Computed values

r²SCAN+rVV10 gives a gain peak (mostly the symmetric C-H stretch of CH3 bonded to N; the higher in wavenumber of 2 such) in the infrared difference spectrum (after less before, reacting groups only, field normal to the surface, 20 cm-1 line width) of the step Ge-H* + Hf(NMe2)4 → Ge-Hf(NMe2)3* + HNMe2 on H-terminated Ge(100)-(2×1) (one H per dimer atom) (simulation cell of 1.3 nm²) (remark: not checked against measurements; the product may have lower forms) a per-cell gain in infrared absorption intensity, given as that of one equally tall line of 69 km/mol.

r²SCAN+rVV10 gives a gain peak (mostly the O-H stretch of hydrogen-bonded OH bonded to Si; the lower in wavenumber of 2 such) in the infrared difference spectrum (after less before, reacting groups only, field normal to the surface, 20 cm-1 line width) of the step O-H* + Hf(OiPr)4 → O-Hf(OiPr)3* + iPrOH on (101) surface of α-cristobalite SiO2 with 4.9 Q³ silanols/nm² (simulation cell of 1.6 nm²) (remark: not checked against measurements; the product may have lower forms) a per-cell gain in infrared absorption intensity, given as that of one equally tall line of 200 km/mol.

r²SCAN+rVV10 predicts that a gain peak (mostly the antisymmetric deformation of CH3 bonded to C) in the infrared difference spectrum (after less before, reacting groups only, field normal to the surface, 20 cm-1 line width) of the step O-H* + ZnEt2 → O-ZnEt* + C2H6 on OH-terminated amorphous InGaZnO4 (6.9 OH nm⁻²) (simulation cell of 1.2 nm²) (remark: not checked against measurements; one small patch, and a learned potential made the glass; noisy force constants; the product may have lower forms) has a per-cell gain in infrared absorption intensity, given as that of one equally tall line of 1.3 km/mol.

r²SCAN+rVV10 gives a gain peak (mostly the Ge-H stretch of GeH bonded to three Si) in the infrared difference spectrum (after less before, reacting groups only, field normal to the surface, 20 cm-1 line width) of the step Si-H* + Hf(NEtMe)4 → Si-Hf(NEtMe)3* + HNEtMe on H/Si0.5Ge0.5(100)-(2×1) with two H per dimer (one on each atom) (simulation cell of 1.2 nm²) (remark: not checked against measurements; one random arrangement of the alloy; the product may have lower forms) a per-cell gain in infrared absorption intensity, given as that of one equally tall line of 29 km/mol.

r²SCAN+rVV10 gives a gain peak (mostly the O-H stretch of weakly hydrogen-bonded OH bonded to two Al) in the infrared difference spectrum (after less before, reacting groups only, field normal to the surface, 20 cm-1 line width) of the step O-MoCl4* + H2O → O-MoCl3(OH)* + HCl (earlier: MoCl5 binds at O-H and loses Cl as HCl) on hydroxylated α-Al2O3(0001) (15.3 bridging OH/nm²) (simulation cell of 1.4 nm²) (remark: not checked against measurements; the product may have lower forms) a per-cell gain in infrared absorption intensity, given as that of one equally tall line of 64 km/mol.

r²SCAN+rVV10 gives a gain peak (mostly the antisymmetric C-H stretch of CH3 bonded to In) in the infrared difference spectrum (after less before, reacting groups only, field normal to the surface, 20 cm-1 line width) of the step InMe3 → InMe2* + Me* on bare rhodium (111) substrate (simulation cell of 1.0 nm²) (remark: not checked against measurements; the product may have lower forms) a per-cell gain in infrared absorption intensity, given as that of one equally tall line of 5.7 km/mol.

r²SCAN+rVV10 predicts that a gain peak (mostly the rock of CH3 bonded to N) in the infrared difference spectrum (after less before, reacting groups only, field normal to the surface, 20 cm-1 line width) of the step SiMe3(NMe2) → SiMe3* + NMe2* on bare Ag(111) (1.2 nm² cell) (remark: not checked against measurements; the product may have lower forms) has a per-cell gain in infrared absorption intensity, given as that of one equally tall line of 1.0 km/mol.

r²SCAN+rVV10 gives a gain peak (mostly the scissor of CH2 bonded to two C) in the infrared difference spectrum (after less before, reacting groups only, field normal to the surface, 20 cm-1 line width) of the step Si-H* + Ru(EtCp)(dmpd) → Si-Ru(EtCp)* + Hdmpd (dmpd = 2,4-dimethylpentadienyl) on H-terminated Si(100)-(2×1) (one H per dimer atom) (simulation cell of 1.2 nm²) (remark: not checked against measurements; the product may have lower forms) a per-cell gain in infrared absorption intensity, given as that of one equally tall line of 2.0 km/mol.

r²SCAN+rVV10 predicts that a gain peak (mostly the C-O stretch of CO bonded to Ru) in the infrared difference spectrum (after less before, reacting groups only, field normal to the surface, 20 cm-1 line width) of the step W(CO)6 → W(CO)5* + CO* on bare ruthenium (0001) substrate (simulation cell of 1.0 nm²) (remark: not checked against measurements; the product may have lower forms) has a per-cell gain in infrared absorption intensity, given as that of one equally tall line of 11 km/mol.

r²SCAN+rVV10 gives a gain peak (mostly the antisymmetric C-H stretch of CH3 bonded to N; the 3rd highest in wavenumber of 3 such) in the infrared difference spectrum (after less before, reacting groups only, field normal to the surface, 20 cm-1 line width) of the step Hf(NMe2)4 → Hf(NMe2)3* + NMe2* on bare GaN(10-10) (simulation cell of 1.0 nm²) (remark: not checked against measurements; the product may have lower forms) a per-cell gain in infrared absorption intensity, given as that of one equally tall line of 46 km/mol.

r²SCAN+rVV10 gives a gain peak (mostly the symmetric C-H stretch of CH3 bonded to C) in the infrared difference spectrum (after less before, reacting groups only, field normal to the surface, 20 cm-1 line width) of the step ZnEt* → Zn* + Et* (earlier: ZnEt2 dissociates at its bond to Et) on bare iridium (111) substrate (simulation cell of 1.0 nm²) (remark: not checked against measurements; noisy force constants; the product may have lower forms) a per-cell gain in infrared absorption intensity, given as that of one equally tall line of 2.8 km/mol.

r²SCAN+rVV10 predicts that a gain peak (mostly the antisymmetric C-H stretch of CH3 bonded to In; the higher in wavenumber of 2 such) in the infrared difference spectrum (after less before, reacting groups only, field normal to the surface, 20 cm-1 line width) of the step O-H* + InMe3 → O-InMe2* + CH4 on hydroxylated monoclinic HfO2(-111), with 2.3 terminal OH and 2.3 bridging OH per nm² (1.3 nm² cell) (remark: not checked against measurements; noisy force constants; the product may have lower forms) has a per-cell gain in infrared absorption intensity, given as that of one equally tall line of 2.3 km/mol.

r²SCAN+rVV10 gives a gain peak (mostly the O-H stretch of hydrogen-bonded OH bonded to two Zr; the higher in wavenumber of 2 such) in the infrared difference spectrum (after less before, reacting groups only, field normal to the surface, 20 cm-1 line width) of the step O-H* + MoO2Cl2 → O-MoO2Cl* + HCl on hydroxylated monoclinic ZrO2(001) slab carrying 7.5 bridging OH groups per square nanometer (simulation cell of 1.1 nm²) (remark: not checked against measurements; the product may have lower forms) a per-cell gain in infrared absorption intensity, given as that of one equally tall line of 2.2 km/mol.

r²SCAN+rVV10 gives a gain peak (mostly the twist of CH2 bonded to two Mo and N) in the infrared difference spectrum (after less before, reacting groups only, field normal to the surface, 20 cm-1 line width) of the step NMe2* → MeN=CH2* + H* (earlier: NMe2 is adsorbed alone) on bare molybdenum (110) substrate (simulation cell of 1.1 nm²) (remark: not checked against measurements; the product may have lower forms) a per-cell gain in infrared absorption intensity, given as that of one equally tall line of 3.1 km/mol.

r²SCAN+rVV10 predicts that a gain peak (mostly the twist of NH2 bonded to Hf and Si) in the infrared difference spectrum (after less before, reacting groups only, field normal to the surface, 20 cm-1 line width) of the step N-H* + HfCl4 → N-HfCl3* + HCl on (10-10) face of beta-Si3N4 carrying 4.5 NH2 sites and 4.5 NH sites per nm² (simulation cell of 1.3 nm²) (remark: not checked against measurements; the product may have lower forms) has a per-cell gain in infrared absorption intensity, given as that of one equally tall line of 26 km/mol.